crystal & symmetry & system & theory & remark & result \\
\hline
GaBAs2 & R3m & - & HSE & - & volume per atom 18.1 Å³ per atom \\
AuAgNa$_6$O$_2$ & P-6m2 & - & SevenNet-0 (machine-learned potential) & without LO-TO splitting & highest Γ-point phonon frequency 487 cm^-1 \\
Ga2AlPAs2 & I-4m2 & at 1 GPa & B3PW91 & - & computed energy band gap 2.52 eV \\
BiAlCd$_2$O$_6$ & R3 & - & r²SCAN & - & volume per atom 12.4 Å³ per atom \\
SrBa$_2$O$_3$ & Cmcm & pressurized to 1.5 GPa & r2SCAN+D3(BJ)+SOC & - & volume per atom 18.7 Å³ per atom \\
Cd$_4$ZnSSeTe$_3$ & Cm & lattice fixed to that of Mg$_4$ZnSSeTe$_3$ & GGA-PBEsol & - & softest optical mode frequency at q = 0 (negative if unstable) 28.49 cm^-1 \\
Y$_2$GaInN$_4$ & R3m & +2.4% axial strain in the [11-20] direction & HSE & - & computed energy band gap 1.63 eV \\
PbZnK$_2$O$_4$ & P2/m & - & SevenNet-l3i5 (machine-learned potential) & - & volume per atom 15.0 Å³ per atom \\